Compound, Symmetry, Theory, Result
UOCl2, Pbam, r2SCAN+U, "electrons per atom (filled shells, U 6d) 1.5; band centre from the valence band top (filled shells, U 6d) -4.12 eV; electrons per atom (filled shells, U 5f) 2.7; band centre from the valence band top (filled shells, U 5f) -1.01 eV; electrons per atom (filled shells, O 2p) 4.6; band centre from the valence band top (filled shells, O 2p) -3.93 eV"
TiAl2I4Br4, "C2/m, No. 12", r2SCAN+U+rVV10, "electrons per atom (filled shells, Al 3p) 1.6; electrons per atom (filled shells, Ti 3d) 2.7; band centre from the valence band top (filled shells, Ti 3d) -0.90 eV; electrons per atom (filled shells, I 5p) 5.2; band centre from the valence band top (filled shells, I 5p) -2.59 eV; electrons per atom (filled shells, Br 4p) 5.4"
AlPt7Ca2As3, "I-4m2, No. 119", DFT-r2SCAN, "electrons per atom (filled shells, Pt 5d) 9.0; band centre from the Fermi level (filled shells, Pt 5d) -3.71 eV; electrons per atom (filled shells, Al 3p) 2.1; band centre from the Fermi level (filled shells, Al 3p) -4.99 eV; electrons per atom (filled shells, As 4s) 1.6; band centre from the Fermi level (filled shells, As 4s) -12.27 eV"
Ag2SnTe3, Imm2, r2SCAN+rVV10, "electrons per atom (filled shells, Ag 4d) 9.9; band centre from the Fermi level (filled shells, Ag 4d) -4.22 eV; electrons per atom (filled shells, Sn 5s) 1.4; band centre from the Fermi level (filled shells, Sn 5s) -8.34 eV; electrons per atom (filled shells, Sn 5p) 2.2; electrons per atom (filled shells, Te 5s) 1.8"